According to DFT-r2SCAN, Ba2KF6 (space group Immm) has a volume per atom of 19.8 Å³ per atom.
At the r2SCAN+rVV10 level, CsLiThBr6 (space group P-31c) shows a mean Bader atomic volume of cesium of 39.7 Å3, a mean Bader atomic volume of lithium of 4.0 Å3, a mean Bader atomic volume of thorium of 21.3 Å3 and a mean Bader atomic volume of bromine of 42.3 Å3.
At the DFT-HSE06 level, PuNiYO6 (space group P-31c) shows a calculated band gap Eg of 2.68 eV.
According to DFT-HSE06, CrCoNaSe3 (space group P21/m) has a calculated minimum direct band gap of 1.47 eV.
According to r2SCAN+rVV10, KNaIn2Br6 (space group R3) has a mean Bader atomic volume of potassium of 21.9 Å3, a mean Bader atomic volume of sodium of 10.5 Å3, a mean Bader atomic volume of indium of 22.6 Å3 and a mean Bader atomic volume of bromine of 41.7 Å3.
According to DFT-r2SCAN, AgPt2PdSc4 (space group R-3m) has an unscreened free-carrier plasma energy ħω_p of 5.04 eV, a smallest eigenvalue of the unscreened plasma frequency tensor of 4.82 eV, a lowest volume plasmon energy Ep of 11.46 eV, a −ε1/ε2 at 633 nm of 0.59, a solar absorptance αs (opaque) of 39 % and a T_lum (film thickness 10 nm) of 56 %.
According to r2SCAN shifted to the HSE06 gap, Hf7Ba2O16 (space group R-3) has a static index of refraction (electronic only) of 2.03, an optical permittivity ε_opt of 4.10, a refractive index at 589 nm of 2.06, a double refraction at long wavelengths of 0.042, an optical birefringence at 589 nm of 0.045 and an Abbe value of 47.
At the r2SCAN+U level, Mn2Fe3SnP6O24 (space group P1) shows a theoretical density of 3.61 g/cm^3.
At the DFT-r2SCAN level, MoV2Ge6 (space group C222) shows an elastic stiffness C44 of 115 GPa, an elastic stiffness C55 of 118 GPa and an elastic stiffness C66 of 112 GPa.
At the DFT-r2SCAN level, Sn2AlLa2 (space group Immm) shows a volume per atom of 28.9 Å³ per atom.
At the DFT-r2SCAN level, PtTe (space group Cmcm) shows a DOS(EF) (with SOC) of 0.40 per eV per atom.
At the DFT-r2SCAN level, RuLaGeSi2 (space group I4mm) shows a density of states at the Fermi level of 0.38 per eV per atom.
At the r2SCAN+rVV10 level, WCl6 (space group R-3) shows an E above hull of 0.0 meV atom⁻¹, a cohesive energy of 3.44 eV atom⁻¹, a theoretical density of 3.74 g/cm^3 and a ΔEf with SOC of -1.112 eV atom⁻¹. Measurements on WCl6 (R-3) find a density of 3.52 g/cm³ (288 to 298 K) and a formation enthalpy of -602.5 kJ/mol, or -0.8921 eV/atom (298 K).
At the DFT-r2SCAN level, HfNi4Si2 (space group P42/mnm) shows a volume per atom of 12.3 Å³ per atom.
According to DFT-r2SCAN, AlCa2Sr (space group P4/mmm) has an elastic stiffness C11 of 42.0 GPa, an elastic stiffness C12 of 6.7 GPa, an elastic stiffness C13 of 15.8 GPa, an elastic stiffness C33 of 34.2 GPa, an elastic stiffness C44 of 16.8 GPa and an elastic stiffness C66 of 16.6 GPa.
At the DFT-r2SCAN level, CuCa2SrF8 (space group P-1) shows a mh* along a of 5.8 mₑ and an effective mass of holes at 6° to the b-axis of 49 mₑ.